Computed values

| formula | space group | system | functional | IP [eV] |
|---|---|---|---|---|
| ZnTeO4(010) | P2/c | - | r²SCAN+rVV10 | 7.87 |
| BiSn3Te4 (bismuth tin telluride) | R-3m | (10-17) surface | r²SCAN+rVV10 | 4.61 |
| tellurium trioxide (TeO3) | R-3c | (21-31) surface | r²SCAN+rVV10 | 6.35 |
| SrYScTe4 (strontium yttrium scandium telluride) | P2/m | (111) surface | r2SCAN | 5.07 |
| CdBeGe2As4(100) | I-4 | - | r2SCAN | 5.02 |
| manganese tungstate (MnWO4) | P2/c | (010) surface | r²SCAN+U | 6.04 |
| La4MgTi3O12 (lanthanum magnesium titanium oxide) | P-1 | (1-12) surface | r2SCAN | 2.82 |
| ZnBe2S3 (zinc beryllium sulfide) | Cc | (010) surface | r2SCAN | 6.51 |
| gadolinium(III) telluride (Gd2Te3) | Pnma | (100) surface | r2SCAN | 5.16 |
| HgWO4 | C2/c | (111) surface | r2SCAN | 7.71 |
| LiSrSb | Pnma | (210) surface | r2SCAN | 4.00 |
| Sn2MoO6 (tin molybdenum oxide) | P42/mnm | (001) surface | r2SCAN | 4.07 |
| BaW2O6 (barium tungsten oxide) | C2/m | (11-1) surface | r2SCAN | 4.87 |
| BiGaSe3 (bismuth gallium selenide) | P21/m | (101) surface | r2SCAN | 5.72 |
| NaGaTe2 (sodium gallium telluride) | I4/mcm | (110) surface | r²SCAN+rVV10 | 3.99 |
| BiOS(101) | I4/mmm | - | r²SCAN+rVV10 | 4.53 |